DFT-HSE06 run on diamond cubic silicon (space group Fd-3m), substitutional Pt impurity, defect charge +1, spin magnetic moment 1 μB (remark: rough, as its electronic state depends on the k-points) finished: distance from Pt to Si (the 3 nearest Si) = 2.36 Å, stretching force constant between Pt and Si (the 3 nearest Si) = 7.2 eV/Å², distance from Pt to Si (the 4th nearest Si) = 2.37 Å, stretching force constant between Pt and Si (the 4th nearest Si) = 7.7 eV/Å²
DFT-PBEsol run on zinc blende silicon carbide, C-site Pt, defect charge +1, spin magnetic moment 1 μB (remark: from a small supercell, whose images affect the defect strongly; rough, as it relaxed to another structure than r2SCAN's; that move may be an artifact of one k-point; rough, as its distortion may be an artifact of one k-point) finished: distance from Pt to Si (the 3 nearest Si) = 2.23 Å, stretching force constant between Pt and Si (the 3 nearest Si) = 15.5 eV/Å², distance from Pt to Si (the 4th nearest Si) = 2.25 Å, stretching force constant between Pt and Si (the 4th nearest Si) = 14.3 eV/Å²